1. amorphous indium gallium oxide with an atomic In:Ga ratio of 2:1, O atom (bonded to 3 In and 1 Ga; 2.70 Å from the defect) at an O vacancy holding one H (charge +1; as H on metal; the missing O was bonded to 1 In and 2 Ga; nearest metals Ga at 1.8 Å, Ga at 2.0 Å, In at 2.6 Å, In at 3.3 Å and In at 3.3 Å): HSE06 on r2SCAN geometries (remark: such values missed their lab check; a learned potential made the glass) ¹⁷O C_Q -1.67 MHz
2. Si(NH2)F2-NHSiH3 + N(CH3)4⁺/OH⁻ reaction in water (Si–N cleavage, silicon nitride cluster model), 3 extra explicit H2O, [preassociated etchant] = 1 M, associative mechanism: ωB97M-V/SMD//B3LYP-D4 (remark: this method missed its lab check; the vibrations don't confirm a saddle) first transition-state free energy with respect to infinitely separated reactants (silicon–oxygen bond formation and hydrogen transfer, 25 °C) 36.7 kJ/mol
3. wurtzite GaN [P63mc], Ca on Ga's site next to In on Ga's site, charge +1, spin 1, about Cs symmetry, nucleus: Ga with 4 N at 1.92 to 1.96 Å, 1.96 Å from the atom with the most spin, mean of 2 alike: r2SCAN on HSE06 geometries (remark: the isotropic part lacks core polarization; in a test radical the isotropic part was over 25% off the all-electron value) gallium-69 contact hyperfine constant -44.5 MHz, Ga-69 dipolar hyperfine constant A_dip (A∥ = A_iso + 2A_dip) 1.13 MHz
4. amorphous indium zinc oxide with an atomic In:Zn ratio of 2:1, In atom (neighbours O at 2.06, 2.10, 2.11, 2.17 and 2.19 Å; nearest metal Zn at 3.17 Å; 2.39 Å from the defect) at an O vacancy (charge +2; the missing O was bonded to 2 In and 1 Zn; nearest metals In at 2.4 Å, Zn at 2.6 Å, In at 2.8 Å, In at 3.0 Å and In at 3.1 Å): HSE06 on r2SCAN geometries (remark: such values missed their lab check, which had only other elements; a learned potential made the glass; the sign means little, as η is near 1) ¹¹⁵In quadrupole coupling C_Q (eQV_zz/h) -263 MHz, EFG asymmetry parameter η 0.94
5. acac-release step BHOC(CH3)(CHC(CH3)(O))* ⟶ acac* + BH* at the Rh(100) surface, acac: acetylacetonate: harmonic transition-state theory on r2SCAN+rVV10//rev-vdW-DF2 (remark: the same calculation in rev-vdW-DF2 missed its lab check on barriers; a bond is so stretched that an adsorbate may be little more than its pieces; a lower path, on which other bonds change too, may exist; the barrier may be far too high, as the path may not begin at the reactant's lowest pose; further bonds break past the saddle) log10(kf/s⁻¹) at 200 °C 4.3, log10(kf/s⁻¹) at 300 °C 6.0, log10(kf/s⁻¹) at 400 °C 7.2
6. diamond cubic silicon [No. 227], Au(Si)–Se(Si) center, charge +1, spin 1, about C3v symmetry, nucleus: Se with 3 Si at 2.42 to 2.43 Å and 1 Au at 2.74 Å, part of the defect, 2.74 Å from the atom with the most spin: HSE06 hybrid DFT (remark: the ground state is unsure) spin density integrated over the atom's Voronoi cell 0.017 electrons, integrated s spin density inside the atomic PAW sphere -0.001 electrons, integrated p spin density inside the atomic PAW sphere -0.001 electrons, d-orbital spin population in the atom's PAW sphere 0.003 electrons
7. bare Re(0001), ordered monolayer of the carboxylic acid C9H18O2 (R-COOH → RCOO* + ½ H2, R = octyl), 4.36 molecules per nm², 2 per cell: r2SCAN+rVV10 on rev-vdW-DF2 geometries (remark: not checked against measurements) energy change per molecule on reaction of the gas with the uncoated surface (negative if energy is released) -2.21 eV, work function Φ of the uncoated substrate 5.17 eV
8. N diffusion along the coincidence interface of Cu(111) with N-terminated WC-type TaN(0001), 4:3 coincidence cell, rotation angle 30°, TaN strained by -0.6% and -0.6%: RPBE (remark: the same calculation in r2SCAN missed its lab check; an idealized interface) E_seg relative to the most stable bulk Cu site (negative = bound) -0.10 eV